Sc2Rh5ZnB2 (scandium rhodium zinc boride) (space group P4/mbm); r2SCAN; interband ε2 (0.5 eV): 36; interband ε2 (0.75 eV): 24; interband ε2 (1 eV): 28; interband ε2 (1.25 eV): 24; interband ε2 (1.5 eV): 24; interband ε2 (2 eV): 19
NaOsOCl4 (space group C2/m); r2SCAN+rVV10; energy above hull: 0.0 meV/atom; cohesive energy: 3.75 eV/atom; density: 4.23 g/cm³; formation energy with spin-orbit coupling: -1.210 eV/atom
K3MgIn3Br8 (potassium magnesium indium bromide) (space group R-3m); r2SCAN+rVV10; electron density of states mass: 2.5 m_e; effective density of conduction states at 300 K: 9.8e+19 per cm³; distance to the next conduction band: 0.00 eV; hole mass: 1.4 m_e; hole density of states mass: 1.8 m_e; effective density of valence states at 300 K: 6.1e+19 per cm³
Rb2InBr3 (rubidium indium bromide) (space group C2/c); r2SCAN + SOC; valence spin splitting: 0.00 meV; valence spin splitting coefficient α: 0.00 eV Å; conduction spin splitting: 0.00 meV; conduction spin splitting coefficient α: 0.00 eV Å
Cs3Ca2InCl9 (cesium calcium indium chloride) (space group P-3m1); r2SCAN+rVV10; net moment: 0.00 μB per atom
Mg-Pd-Bi compound Mg3PdBi (space group P2_1/m); r2SCAN; quadrupole coupling size (Bi): 411 MHz; highest NQR line (Bi): 67.1 MHz
Rb3Na2NpF9 (rubidium sodium neptunium fluoride) (space group P-3m1); r2SCAN; electron density of states mass: 27 m_e; effective density of conduction states at 300 K: 3.4e+21 per cm³; distance to the next conduction band of its spin: 0.23 eV; hole density of states mass: 40 m_e; effective density of valence states at 300 K: 6.3e+21 per cm³; distance to the next valence band of its spin: 0.00 eV
K2SrF6 (potassium strontium fluoride) (space group P-1); r2SCAN; r2SCAN gap without the coupling: 2.22 eV
InF3 (indium fluoride) (space group Cmcm); r2SCAN; hole mass (along a): 2.9 m_e; hole mass (along b): 3.6 m_e; hole mass (along c): 3.9 m_e
GeSe (space group R3m); r2SCAN shifted to the HSE06 gap; calculated onset above band gap: 0.29 eV; onset of direct absorption at 10 per μm: 1.44 eV; direct absorption at 589 nm: 34 per μm; efficiency of an ideal solar cell 0.5 μm thick by direct absorption: 15.9 %
Ce2IrPdGe4 (cerium iridium palladium germanide) (space group Amm2); r2SCAN; calculated band gap: 0.00 eV
Sc6CO3N2 (space group C2/m); r2SCAN; colour CIELAB (L*): 34; colour CIELAB (a*): 36; colour CIELAB (b*): -26; colour CIELAB (C*): 45
wolframite-type ScTaO4; r2SCAN; mean electron mass: 2.40 electron masses
Pd-Ag-Au compound Pd2AgAu (space group I4/mmm); r2SCAN; states at the Fermi level per eV per atom of its element (Pd 4d): 0.54; states at the Fermi level per eV per atom of its element (Ag 4d): 0.067; states at the Fermi level per eV per atom of its element (Au 5d): 0.13
CsMgRuCl6 (space group P312); r2SCAN+rVV10; volume: 29.6 Å³ per atom
C4H6CuN8 (space group P2_1/c); r2SCAN+rVV10 shifted to the HSE06 gap; refractive index at 589 nm (at 32° from a): 1.52; refractive index at 589 nm (at 52° from c): 1.65; refractive index at 589 nm (along b): 2.01
Ag6ZnGa (space group P-1); r2SCAN; interband ε2 (3 eV): 5.3; interband ε2 (5 eV): 3.6
C12H9BrClN3O3 (space group Cc); r2SCAN+rVV10 shifted to the HSE06 gap; refractive index at 589 nm (at 12° from c): 1.77; refractive index at 589 nm (along b): 1.83; refractive index at 589 nm (at 41° from a): 2.16
Ni-Ir-Ga compound Ni2IrGa (space group P4/mmm); r2SCAN; field gradient Vzz (Ni): 2.43 ×10²¹ V/m²; field gradient's asymmetry (Ni): 0.29; quadrupole coupling size (Ni): 9.53 MHz; highest NQR line (Ni): 4.83 MHz; field gradient Vzz (Ga): 4.39 ×10²¹ V/m²; field gradient's asymmetry (Ga): 0.00
Ba2PbO3 (barium lead oxide) (space group P-1); r2SCAN + SOC; valence spin splitting: 0.00 meV; valence spin splitting coefficient α: 0.00 eV Å; conduction spin splitting: 0.00 meV; conduction spin splitting coefficient α: 0.00 eV Å
Hf-Ni-Ga-Al compound Hf3NiGa2Al3 (space group P-62m); r2SCAN; mean Bader charge (Hf): 1.39 e; mean Bader charge (Ni): -3.08 e; mean Bader charge (Ga): -2.28 e; mean Bader charge (Al): 1.16 e
Mg5Rh6Al (space group Immm); r2SCAN; width of hyperbolic range: 0.00 eV; mean interband ε2 from 800 to 2500 nm: 16
SrZnGe (strontium zinc germanide) (space group P6_3/mmc); r2SCAN; reflectance (450 nm): 42 %; reflectance (550 nm): 54 %; reflectance (633 nm): 54 %; reflectance (650 nm): 53 %
Mg3NiIr2 (space group Cmmm); r2SCAN; states at the Fermi level: 0.37 per eV per atom
La2GeS5 (space group Pbam); r2SCAN; interband ε2 (0.5 eV): 3.9; interband ε2 (0.75 eV): 3.7; interband ε2 (1 eV): 5.1; interband ε2 (1.25 eV): 4.6; interband ε2 (1.5 eV): 4.0; interband ε2 (2 eV): 4.6
L12 Pt3Al; r2SCAN; states at Fermi level with spin-orbit coupling: 0.66 per eV per atom; cohesive energy with spin-orbit coupling: 5.45 eV/atom
C32H26CuN8O10 (space group P-1); r2SCAN+rVV10; magnetisation: 0.015 T
Mg-Ga-Bi compound Mg6Ga5Bi (space group Cmmm); r2SCAN; bulk modulus: 51 GPa
K3CeU3Te8 (potassium cerium uranium telluride) (space group R-3m); r2SCAN+rVV10; site moments (Ce): 1.03 μB; site moments (U): 2.58 μB
Co-In-Ga compound Co2InGa (space group P4/mmm); r2SCAN; largest spin moment within a sphere: 1.11 μB
Ca-Mg-Pt compound CaMgPt2 (space group Pmmm); r2SCAN; volume: 18.0 Å³ per atom
Sc8IrZn2 (space group C2/m); r2SCAN; states at Fermi level with spin-orbit coupling: 0.61 per eV per atom; cohesive energy with spin-orbit coupling: 4.14 eV/atom